Computed values

C8H16Cl3N4S2Sb (P-1) by r²SCAN+rVV10 → principal EFG component V$_{zz}$ at the Sb site -19.8 ×10²¹ V/m², antimony electric field gradient (EFG) asymmetry parameter 0.58, abs(C$_{Q}$) for Sb 259 MHz, highest Sb NQR frequency 73.6 MHz
MgHfZn$_{6}$ (Amm2, no. 38) by DFT-r2SCAN → principal EFG component V$_{zz}$ at the Mg site 1.09 ×10²¹ V/m², magnesium electric field gradient (EFG) asymmetry parameter 0.21, abs(C$_{Q}$) for Mg 5.24 MHz, highest Mg NQR frequency 1.56 MHz, principal EFG component V$_{zz}$ at the Hf site 7.01 ×10²¹ V/m², hafnium electric field gradient (EFG) asymmetry parameter 0.70